Simulation summary

Formula, Case, Functional, Remark, Result
bare Ru(0001), "reaction HfCp(NMe2)3 → C11H22HfN3* + H* (by C-H scission; HfCp(NMe2)3 = (cyclopentadienyl)tris(dimethylamido)hafnium) at a full inhibitor layer of acetylacetone (enol) (bound by Hacac → C5H7O2* + ½ H2; 2.5 per nm²), 1.57 nm² cell", r2SCAN+rVV10, "the inhibitors move aside, over an unknown barrier", "Bader atomic charge of the C atom taking part in the reaction, at the transition state 0.37 e; Bader atomic charge of the H atom taking part in the reaction, at the transition state -0.14 e"
clean W(110) surface, "reaction HfCp(NMe2)3 → C11H22HfN3* + H* (by C-H scission; HfCp(NMe2)3 = (cyclopentadienyl)tris(dimethylamido)hafnium) at a full inhibitor layer of bis(dimethylamino)dimethylsilane (bound by SiMe2(NMe2)2 → SiC4H12N* + C2H6N*; 1.3 per nm²), less one molecule per cell,, in-plane cell area 1.48 nm²", r2SCAN+rVV10, an unconfirmed saddle, "Bader atomic charge of the C atom taking part in the reaction, at the transition state -0.58 e; Bader atomic charge of the H atom taking part in the reaction, at the transition state -0.17 e"
hydroxylated monoclinic ZrO₂(-111) surface with a bridging OH density of 4.5 nm⁻², "reaction O-Zr(NMe2)3* + O3 → O-Zr(NMe2)2(NMeCH2-OOOH)* (oxidant's insertion; following O-H* + Zr(NMe2)4 → O-Zr(NMe2)3* + HNMe2; the grafted Zr is bonded to two O of the surface), in-plane supercell area 1.33 nm²", r2SCAN+rVV10, -, Bader atomic charge Q(C) of the reacting atom in the transition-state structure 0.37 e; Bader atomic charge Q(H) of the reacting atom in the transition-state structure 0.33 e
clean Cu(111) surface, "reaction NMe3 → C3H8N* + H* (by C-H scission; NMe3 = trimethylamine), in-plane cell area 0.88 nm²", r2SCAN+rVV10, -, "Bader atomic charge of the C atom taking part in the reaction, at the transition state 0.57 e; Bader atomic charge of the H atom taking part in the reaction, at the transition state -0.28 e"
"diamond(111), with one H on each top C atom", "reaction C-H* + MoO2Cl2 → C-MoO2Cl* + HCl (ligand exchange on a hydrogen-ended surface), in-plane supercell area 0.88 nm²", r2SCAN+rVV10, -, Bader atomic charge Q(C) of the reacting atom in the transition-state structure -0.16 e; Bader atomic charge Q(H) of the reacting atom in the transition-state structure 0.22 e; Bader atomic charge Q(Mo) of the reacting atom in the transition-state structure 2.08 e; Bader atomic charge Q(Cl) of the reacting atom in the transition-state structure -0.35 e
clean Mo(110) surface, "reaction Ru(EtCp)2 → C14H17Ru* + H* (by C-H scission; Ru(EtCp)2 = bis(ethylcyclopentadienyl)ruthenium) at a full inhibitor layer of butanethiol (bound by BuSH → C4H9S* + ½ H2; 5.9 per nm²), less one molecule per cell,, in-plane cell area 1.54 nm²", r2SCAN+rVV10, "an unconfirmed saddle; the inhibitors move aside, over an unknown barrier", "Bader atomic charge of the C atom taking part in the reaction, at the transition state -0.22 e; Bader atomic charge of the H atom taking part in the reaction, at the transition state -0.21 e"
4H-polytype SiC(11-20) otherwise covered by H, "reaction BH2* → BH* + H* (decomposition of an adsorbed fragment; the group's H moves to a surface C atom that is bonded to its site) at two bonded surface atoms (Si-BH2 and bare C), in-plane supercell area 1.07 nm²", r2SCAN+rVV10, other bonds change too; the surface rearranged as it relaxed, Bader atomic charge Q(C) of the reacting atom in the transition-state structure -2.23 e; Bader atomic charge Q(B) of the reacting atom in the transition-state structure 0.50 e; Bader atomic charge Q(H) of the reacting atom in the transition-state structure -0.27 e
bare Ir(111), "reaction BuSH → C4H9S* + H* (by C-H scission; BuSH = butanethiol), 1.02 nm² cell", r2SCAN+rVV10, -, "Bader atomic charge of the C atom taking part in the reaction, at the transition state -0.10 e; Bader atomic charge of the H atom taking part in the reaction, at the transition state 0.04 e"
"O-covered TiN(111) (1 ML O in the sites the next N layer would occupy), 1/3 of the O carrying H", "reaction butanal → C4H7O* + H* (by C-H scission), in-plane cell area 0.93 nm²", r2SCAN+rVV10, -, "Bader atomic charge of the C atom taking part in the reaction, at the transition state 1.10 e; Bader atomic charge of the H atom taking part in the reaction, at the transition state 0.48 e"
"SiOCH model surface of methylated a-SiO₂ (2.8 Si-CH₃/nm², 1.4 OH/nm²)", "reaction [CO2]H* + RuO4 → [CO2]ORuO2(OH)* at a full inhibitor layer of HCOOH (bound by HCOOH + OH* → CHO2* + H2O; 1.4 per nm²), less one molecule per cell,, in-plane cell area 1.45 nm²", r2SCAN+rVV10, one patch of a glass that a learned potential made; the slab may have a lower form, "Bader atomic charge of the C atom taking part in the reaction, at the transition state 1.72 e; Bader atomic charge of the H atom taking part in the reaction, at the transition state 0.35 e"
clean Co(0001) surface, "reaction MoCp2H2 → C10H11Mo* + H* (by C-H scission; MoCp2H2 = bis(cyclopentadienyl)dihydridomolybdenum), in-plane cell area 0.84 nm²", r2SCAN+rVV10, -, "Bader atomic charge of the C atom taking part in the reaction, at the transition state -0.31 e; Bader atomic charge of the H atom taking part in the reaction, at the transition state -0.09 e"
clean Pt(111) surface, "reaction Mo(PhEt)2 → C16H19Mo* + H* (by C-H scission; Mo(PhEt)2 = bis(ethylbenzene)molybdenum), in-plane cell area 1.07 nm²", r2SCAN+rVV10, crowded by its periodic images, "Bader atomic charge of the C atom taking part in the reaction, at the transition state -0.04 e; Bader atomic charge of the H atom taking part in the reaction, at the transition state 0.06 e"